Relaxed structures from a DFT study of Ni on Ga's site at the perfect basal screw dislocation in GaN (P63mc)

They can include metastable forms and reference structures, such as a clean host or a free molecule. Learned potentials proposed many of the starting structures, and made any amorphous part.

The defect in the dipole's cell (Ga287N288Ni, charge +1, net moment 2 μB), relaxed in r2SCAN:
576
Lattice="16.6421 -15.5336 1.5917 16.5744 15.5336 -1.592 0 0 12.7345" pbc="T T T"
N 23.27 7.427 -0.693
Ga 10.366 8.081 -0.626
N 12.208 7.451 -0.474
Ga 21.432 8.092 -0.515
N 21.438 10.042 -0.495
Ga 12.211 10.667 -0.489
N 21.425 4.871 -0.398
Ga 12.221 5.499 -0.415
N 17.739 7.459 -0.405
Ga 15.898 8.092 -0.398
N 15.901 10.042 -0.403
Ga 17.739 10.682 -0.397
N 15.907 4.864 -0.309
Ga 17.739 5.511 -0.317
N 17.734 12.632 -0.324
Ga 15.896 13.266 -0.302
N 12.207 2.263 -0.18
Ga 21.382 2.928 -0.227
N 17.726 2.273 -0.127
Ga 15.891 2.915 -0.139
N 15.929 -0.318 0.141
Ga 17.755 0.325 0.121
N 21.441 -0.328 0.22
Ga 12.241 0.318 0.183
N 3.857 2.275 0.207
Ga 29.727 2.915 0.184
N 17.768 -2.904 0.329
Ga 15.928 -2.269 0.303
Ga 23.247 0.328 0.32
N 25.982 2.247 0.341
N 12.245 -2.918 0.391
Ga 21.457 -2.281 0.429
N 10.43 -0.323 0.378
Ga 10.412 -2.266 0.533
N 23.296 -2.9 0.638
Ga 7.61 2.904 0.563
N 7.613 4.854 0.612
Ga 26.045 5.499 0.628
N 10.402 -5.502 0.651
Ga 23.307 -4.858 0.661
N 27.013 -5.499 0.939
Ga 6.7 -4.845 0.937
Ga 24.2 8.085 0.88
N 6.691 -2.893 0.964
Ga 24.208 2.905 1.019
N 24.217 4.847 0.98
Ga 9.445 5.489 0.966
N 9.432 7.442 0.952
Ga 27.021 -2.273 1.056
N 20.502 7.46 1.092
Ga 13.136 8.085 1.125
N 13.139 10.035 1.108
Ga 20.505 10.681 1.113
N 28.853 -2.916 1.198
Ga 4.854 -2.269 1.174
N 27.032 -0.323 1.201
N 9.394 2.249 1.246
N 13.15 4.859 1.201
Ga 20.497 5.515 1.197
N 14.977 7.453 1.195
Ga 18.661 8.097 1.179
N 18.665 10.046 1.186
Ga 14.977 10.675 1.191
Ga 6.644 0.352 1.317
N 18.665 4.871 1.28
Ga 14.983 5.503 1.269
N 14.975 12.625 1.275
Ga 18.659 13.268 1.276
N 4.837 -0.319 1.389
N 32.531 -0.316 1.448
Ga 28.846 0.316 1.402
N 20.465 2.27 1.403
Ga 13.137 2.912 1.403
Ga 18.639 2.922 1.445
Ga 1.146 0.328 1.476
N 14.972 2.27 1.469
N 14.983 -13.263 1.713
Ga 18.677 -12.612 1.749
N 18.683 -0.318 1.739
Ga 15 0.321 1.716
N 13.176 -0.323 1.79
Ga 20.504 0.331 1.761
N 28.801 2.262 1.766
Ga 4.793 2.926 1.839
N 18.695 -10.662 1.91
Ga 15.012 -10.031 1.917
N 15.008 -2.909 1.91
Ga 18.688 -2.27 1.915
Ga 26.982 2.912 1.937
N 13.172 -10.675 1.98
Ga 20.533 -10.022 1.999
N 15.004 -8.082 1.991
Ga 18.692 -7.44 2.009
N 18.695 -5.49 2.002
Ga 15.007 -4.858 1.994
N 20.527 -2.905 2.02
Ga 13.169 -2.271 1.956
N 24.291 -0.319 2.032
Ga 9.446 0.321 1.961
N 6.589 2.243 2.025
N 20.532 -8.073 2.096
Ga 13.166 -7.445 2.059
N 13.169 -5.498 2.074
Ga 20.535 -4.86 2.077
N 9.462 -8.09 2.232
N 9.463 -2.906 2.166
Ga 24.248 -2.269 2.237
N 26.992 4.851 2.174
Ga 6.663 5.488 2.194
Ga 24.236 -7.453 2.303
N 24.243 -5.495 2.273
Ga 9.471 -4.855 2.256
N 7.633 -5.497 2.505
Ga 26.081 -4.863 2.518
Ga 7.64 -2.254 2.546
N 23.269 7.442 2.495
N 26.072 -2.908 2.606
N 10.391 4.851 2.599
Ga 23.267 5.492 2.584
Ga 10.367 8.08 2.558
N 12.209 7.45 2.71
Ga 21.431 8.095 2.669
N 21.436 10.045 2.688
Ga 12.212 10.665 2.695
N 3.922 -2.902 2.765
Ga 29.781 -2.275 2.817
N 7.687 -0.311 2.757
Ga 26.054 0.313 2.804
N 23.192 2.235 2.755
Ga 10.38 2.907 2.837
N 21.43 4.873 2.784
Ga 12.222 5.499 2.77
N 17.741 7.458 2.779
Ga 15.899 8.091 2.786
N 15.902 10.041 2.781
Ga 17.74 10.681 2.787
N 15.908 4.864 2.875
Ga 17.741 5.51 2.867
N 17.735 12.631 2.86
Ga 15.897 13.265 2.883
N 2.075 -0.315 3.043
N 29.782 -0.323 2.977
Ga 3.9 0.34 3.03
N 12.209 2.263 3.006
Ga 15.894 2.915 3.046
Ga 21.399 2.925 2.951
Ga 31.608 0.321 3.059
N 17.728 2.273 3.061
N 17.75 -13.259 3.316
Ga 15.919 -12.619 3.322
N 15.928 -0.318 3.326
Ga 17.754 0.325 3.306
N 21.446 -0.323 3.399
Ga 12.241 0.318 3.368
N 3.856 2.275 3.39
Ga 29.744 2.913 3.367
N 15.933 -10.67 3.494
Ga 17.771 -10.026 3.507
N 17.767 -2.904 3.514
Ga 15.928 -2.269 3.487
Ga 23.251 0.34 3.475
N 26 2.245 3.524
N 21.462 -10.657 3.592
Ga 12.251 -10.03 3.598
N 17.768 -8.076 3.594
Ga 15.929 -7.442 3.583
N 15.931 -5.493 3.588
Ga 17.77 -4.856 3.585
N 12.246 -2.917 3.575
Ga 21.459 -2.277 3.61
N 10.43 -0.323 3.562
N 12.237 -8.083 3.657
Ga 21.464 -7.445 3.703
N 21.468 -5.491 3.684
Ga 12.243 -4.862 3.672
Ga 10.413 -2.266 3.716
Ga 7.61 2.904 3.746
Ga 10.399 -7.445 3.809
N 10.403 -5.497 3.835
Ga 23.307 -4.855 3.842
N 23.298 -2.897 3.818
N 7.613 4.854 3.796
Ga 26.053 5.498 3.807
N 23.301 -8.091 3.874
N 27.014 -5.5 4.122
Ga 6.7 -4.846 4.12
N 6.691 -2.893 4.147
N 9.431 7.443 4.136
Ga 24.203 8.092 4.063
Ga 27.023 -2.277 4.236
Ga 24.228 2.908 4.198
N 24.223 4.852 4.164
Ga 9.444 5.489 4.15
N 20.503 7.461 4.276
Ga 13.137 8.084 4.309
N 13.139 10.034 4.292
Ga 20.505 10.682 4.297
N 28.855 -2.92 4.382
Ga 4.854 -2.269 4.357
N 27.039 -0.328 4.382
N 9.394 2.249 4.43
N 13.152 4.859 4.386
Ga 20.501 5.515 4.377
N 14.978 7.452 4.379
Ga 18.662 8.097 4.363
N 18.665 10.045 4.37
Ga 14.978 10.673 4.375
Ga 6.644 0.352 4.501
N 18.669 4.87 4.464
Ga 14.986 5.502 4.454
N 14.975 12.624 4.459
Ga 18.659 13.268 4.46
N 4.837 -0.318 4.573
N 32.534 -0.318 4.634
Ga 28.852 0.313 4.583
N 20.477 2.273 4.59
Ga 13.14 2.912 4.588
Ga 18.651 2.922 4.629
Ga 1.148 0.328 4.661
N 14.978 2.271 4.656
N 14.998 -13.265 4.901
Ga 18.676 -12.612 4.932
N 18.688 -0.317 4.922
Ga 15.002 0.322 4.902
Ga 20.509 0.334 4.942
N 28.814 2.259 4.95
N 13.178 -0.322 4.975
Ga 4.792 2.926 5.023
N 18.694 -10.662 5.094
Ga 15.015 -10.03 5.1
N 15.009 -2.908 5.095
Ga 13.17 -2.27 5.141
Ga 18.69 -2.269 5.097
Ga 9.445 0.321 5.145
Ga 26.999 2.913 5.104
N 13.178 -10.675 5.164
Ga 20.533 -10.022 5.182
N 15.006 -8.081 5.175
Ga 13.169 -7.444 5.241
Ga 18.693 -7.44 5.193
N 18.696 -5.488 5.186
Ga 15.008 -4.858 5.179
N 20.53 -2.903 5.202
N 24.294 -0.315 5.212
N 6.588 2.243 5.208
N 20.532 -8.072 5.28
N 13.17 -5.498 5.258
Ga 20.536 -4.858 5.26
N 9.463 -2.904 5.35
N 9.464 -8.088 5.415
Ga 9.472 -4.852 5.44
Ga 24.249 -2.265 5.416
N 26.998 4.851 5.355
Ga 6.662 5.489 5.377
Ga 24.235 -7.452 5.487
N 24.242 -5.494 5.456
N 7.634 -5.491 5.69
Ga 26.08 -4.863 5.7
Ga 7.64 -2.253 5.729
N 23.27 7.447 5.677
Ga 10.366 8.081 5.741
N 26.071 -2.91 5.786
N 10.39 4.851 5.783
Ga 23.272 5.5 5.76
N 3.922 -2.901 5.949
N 7.687 -0.311 5.941
N 12.208 7.451 5.894
Ga 21.432 8.097 5.852
N 21.437 10.046 5.872
Ga 12.212 10.664 5.878
Ga 29.781 -2.277 6
Ga 26.057 0.311 5.971
N 23.202 2.236 5.958
Ga 10.38 2.908 6.019
N 21.437 4.877 5.968
Ga 12.222 5.499 5.953
N 17.742 7.456 5.963
Ga 15.9 8.091 5.97
N 15.902 10.041 5.965
Ga 17.74 10.681 5.97
N 17.735 12.631 6.044
Ga 21.413 2.931 6.136
N 15.913 4.863 6.06
Ga 17.746 5.508 6.051
Ga 15.896 13.265 6.067
N 2.075 -0.315 6.228
N 29.782 -0.326 6.162
Ga 3.9 0.34 6.214
Ga 31.609 0.319 6.243
N 12.208 2.263 6.188
Ga 15.904 2.914 6.233
N 17.748 2.275 6.252
N 17.753 -13.26 6.502
Ga 15.924 -12.619 6.509
N 15.935 -0.316 6.511
Ga 17.763 0.325 6.491
Ga 29.746 2.911 6.55
N 21.449 -0.321 6.583
Ga 12.241 0.318 6.551
N 3.857 2.275 6.575
N 15.935 -10.67 6.679
Ga 17.773 -10.025 6.692
N 17.77 -2.901 6.699
Ga 15.93 -2.268 6.671
N 10.43 -0.322 6.746
Ga 23.254 0.34 6.657
N 26.014 2.248 6.695
N 21.462 -10.656 6.775
Ga 12.258 -10.03 6.779
N 12.24 -8.083 6.841
N 17.769 -8.075 6.778
Ga 15.93 -7.442 6.767
N 15.933 -5.492 6.772
Ga 17.772 -4.854 6.769
N 12.246 -2.916 6.759
Ga 21.461 -2.275 6.792
Ga 21.464 -7.443 6.887
N 21.469 -5.487 6.868
Ga 12.244 -4.862 6.856
Ga 10.413 -2.266 6.9
Ga 7.61 2.904 6.93
Ga 10.402 -7.444 6.99
N 10.404 -5.496 7.019
Ga 23.308 -4.853 7.025
N 23.3 -2.892 7
N 7.613 4.854 6.979
Ga 26.062 5.504 6.984
N 23.301 -8.089 7.057
Ga 24.204 8.091 7.247
N 27.012 -5.498 7.307
Ga 6.701 -4.844 7.304
N 6.691 -2.892 7.331
N 24.231 4.865 7.342
Ga 9.444 5.49 7.333
N 9.431 7.444 7.319
Ga 27.021 -2.282 7.414
Ga 24.267 2.935 7.357
Ga 4.854 -2.268 7.541
N 20.504 7.461 7.46
Ga 13.136 8.086 7.493
Ga 18.662 8.098 7.547
N 13.138 10.036 7.477
Ga 20.505 10.683 7.481
N 28.853 -2.919 7.565
N 27.034 -0.331 7.556
N 9.393 2.249 7.613
N 13.151 4.86 7.569
Ga 14.985 5.503 7.636
Ga 20.506 5.518 7.559
N 14.977 7.453 7.562
N 18.666 10.046 7.554
Ga 14.977 10.674 7.558
N 14.973 12.625 7.643
Ga 18.659 13.269 7.643
Ga 6.644 0.352 7.685
N 18.677 4.868 7.651
N 4.837 -0.318 7.757
N 32.533 -0.318 7.819
Ga 1.147 0.328 7.846
Ga 28.85 0.307 7.766
N 14.975 2.27 7.835
N 20.526 2.277 7.797
Ga 13.139 2.912 7.769
Ga 18.668 2.921 7.823
N 14.998 -13.266 8.087
Ga 18.677 -12.612 8.117
N 18.7 -0.312 8.11
Ga 15.002 0.322 8.084
Ga 20.527 0.332 8.135
N 28.807 2.254 8.138
N 13.178 -0.322 8.158
Ga 4.793 2.926 8.207
N 13.178 -10.678 8.349
N 18.695 -10.662 8.278
Ga 15.017 -10.031 8.285
N 15.009 -2.908 8.278
Ga 13.17 -2.27 8.324
Ga 18.694 -2.266 8.282
Ga 9.445 0.321 8.329
Ga 26.999 2.91 8.271
Ga 20.533 -10.021 8.366
N 15.006 -8.082 8.359
Ga 13.169 -7.445 8.425
Ga 18.694 -7.439 8.376
N 13.17 -5.498 8.442
N 18.698 -5.487 8.369
Ga 15.009 -4.857 8.362
Ga 20.538 -4.854 8.445
N 20.534 -2.896 8.389
N 24.273 -0.3 8.412
N 6.589 2.243 8.392
N 20.533 -8.072 8.464
N 9.463 -2.905 8.534
N 26.996 4.841 8.538
N 9.467 -8.087 8.597
N 24.242 -5.492 8.639
Ga 9.473 -4.853 8.624
Ga 24.24 -2.263 8.602
Ga 6.663 5.489 8.561
Ga 24.236 -7.451 8.67
N 7.635 -5.492 8.874
Ga 26.079 -4.859 8.884
Ga 7.64 -2.253 8.913
Ga 23.278 5.494 8.944
N 23.271 7.441 8.861
Ga 10.366 8.082 8.924
N 26.067 -2.9 8.97
N 10.39 4.852 8.966
Ga 21.432 8.096 9.036
N 3.922 -2.901 9.133
N 7.687 -0.311 9.124
Ga 26.044 0.285 9.138
Ga 12.221 5.5 9.136
N 12.207 7.451 9.077
N 17.741 7.458 9.145
N 15.901 10.042 9.149
N 21.437 10.045 9.056
Ga 12.21 10.668 9.062
Ga 29.779 -2.276 9.184
N 23.288 2.279 9.202
Ga 10.379 2.908 9.203
N 15.91 4.864 9.242
N 21.44 4.882 9.158
Ga 17.742 5.51 9.232
Ga 15.899 8.092 9.153
Ga 17.739 10.682 9.154
N 17.734 12.632 9.227
N 29.776 -0.324 9.347
Ga 15.896 13.266 9.25
N 2.075 -0.315 9.412
Ga 3.901 0.34 9.397
Ga 31.605 0.32 9.427
N 12.207 2.263 9.37
N 17.734 2.274 9.424
Ga 15.896 2.916 9.411
Ga 21.417 2.953 9.364
N 17.752 -13.26 9.687
Ga 15.923 -12.619 9.695
N 15.933 -0.317 9.693
Ga 12.241 0.318 9.734
Ga 17.76 0.326 9.672
Ga 29.737 2.914 9.74
N 21.472 -0.304 9.778
N 3.857 2.275 9.758
N 15.935 -10.67 9.864
Ga 17.773 -10.025 9.876
N 12.245 -2.917 9.942
N 17.769 -2.902 9.88
Ga 15.929 -2.268 9.854
N 10.43 -0.323 9.929
Ga 23.293 0.325 9.923
N 25.942 2.243 9.869
N 21.462 -10.656 9.959
Ga 12.259 -10.032 9.965
N 12.238 -8.086 10.025
N 17.769 -8.075 9.961
Ga 15.93 -7.442 9.951
N 15.933 -5.492 9.955
Ga 12.244 -4.862 10.04
Ga 17.771 -4.854 9.952
Ga 21.465 -2.271 9.98
Ga 21.464 -7.444 10.07
N 21.469 -5.489 10.051
Ga 10.413 -2.266 10.084
Ga 7.61 2.904 10.113
N 23.302 -8.089 10.24
Ga 10.4 -7.446 10.175
N 10.403 -5.499 10.204
Ga 23.308 -4.854 10.21
N 23.3 -2.893 10.187
N 7.613 4.854 10.163
Ga 26.054 5.487 10.164
Ga 24.2 8.088 10.432
N 27.012 -5.497 10.489
Ga 6.701 -4.845 10.488
N 6.691 -2.892 10.515
N 24.215 4.812 10.522
Ga 9.444 5.49 10.517
N 9.431 7.444 10.502
Ga 27.016 -2.27 10.602
Ni 24.261 2.875 10.612
N 20.501 7.463 10.643
N 28.848 -2.913 10.749
Ga 4.854 -2.269 10.725
N 27.019 -0.309 10.742
Ga 20.497 5.523 10.749
N 14.977 7.454 10.745
Ga 13.135 8.087 10.676
Ga 18.659 8.099 10.73
N 13.138 10.037 10.658
N 18.665 10.047 10.737
Ga 14.976 10.676 10.741
Ga 20.505 10.681 10.664
N 9.394 2.249 10.796
N 13.15 4.86 10.752
N 18.667 4.872 10.831
Ga 14.983 5.503 10.819
N 14.972 12.627 10.826
Ga 18.659 13.268 10.827
N 4.837 -0.318 10.94
Ga 28.838 0.315 10.948
Ga 6.644 0.352 10.868
N 32.532 -0.317 11.001
Ga 1.146 0.328 11.028
N 14.973 2.271 11.016
N 20.469 2.274 10.953
Ga 13.137 2.912 10.952
Ga 18.64 2.925 10.997
N 14.99 -13.265 11.272
Ga 18.677 -12.612 11.301
N 13.177 -0.322 11.341
N 18.69 -0.316 11.29
Ga 15.001 0.322 11.266
Ga 20.51 0.335 11.315
N 28.766 2.266 11.308
Ga 4.793 2.926 11.39
N 13.176 -10.676 11.534
N 18.695 -10.662 11.462
Ga 15.015 -10.03 11.469
Ga 20.533 -10.022 11.55
N 15.005 -8.081 11.542
Ga 15.008 -4.858 11.545
N 15.008 -2.909 11.461
Ga 13.17 -2.271 11.507
Ga 18.691 -2.269 11.465
Ga 9.445 0.321 11.512
Ga 26.946 2.929 11.501
N 20.532 -8.073 11.647
Ga 13.168 -7.445 11.609
Ga 18.693 -7.44 11.56
N 13.17 -5.499 11.625
N 18.696 -5.488 11.552
Ga 20.537 -4.858 11.626
N 20.531 -2.902 11.568
N 24.289 -0.325 11.604
N 6.589 2.243 11.576
N 9.463 -2.906 11.717
N 26.985 4.858 11.725
Ga 6.663 5.488 11.744
N 9.46 -8.099 11.779
N 24.243 -5.492 11.823
Ga 9.471 -4.853 11.808
Ga 24.247 -2.276 11.794
Ga 24.236 -7.451 11.854
N 7.634 -5.495 12.058
Ga 26.082 -4.861 12.069
Ga 7.64 -2.253 12.097
N 10.39 4.851 12.149
Ga 23.263 5.472 12.136
N 26.073 -2.905 12.156
N 3.922 -2.902 12.316
N 7.687 -0.311 12.308
N 23.169 2.217 12.312
Ga 29.777 -2.272 12.367
Ga 26.048 0.314 12.359
Ga 10.379 2.908 12.386
N 29.773 -0.318 12.525
N 2.075 -0.315 12.594
Ga 3.9 0.34 12.581
Ga 31.603 0.321 12.608
N 17.751 -13.259 12.87
Ga 15.921 -12.618 12.877
N 15.934 -10.67 13.047
N 21.462 -10.656 13.143
Ga 12.252 -10.029 13.147
Ga 17.772 -10.026 13.059
N 17.768 -8.076 13.144
Ga 15.929 -7.442 13.135
N 15.932 -5.493 13.139
Ga 17.77 -4.856 13.136
N 12.236 -8.084 13.207
N 21.467 -5.491 13.235
Ga 12.243 -4.864 13.223
Ga 21.464 -7.445 13.254
N 23.302 -8.09 13.424
Ga 10.397 -7.45 13.36
